First-principles data

Task: estimate the rev-vdW-DF2 result for CH3NCCH2 adsorbed on Sc/Si-terminated ScSi(010) (axes c < a < b).
Answer: shortest bond from adsorbate C to surface Sc 2.65 Å, shortest bond from adsorbate C to surface Si 1.90 Å, shortest bond from adsorbate N to surface Sc 2.30 Å, longest C-H bond length within the adsorbate 1.11 Å, C-C bond length within the adsorbate 1.42 Å and longest C-N bond length within the adsorbate 1.46 Å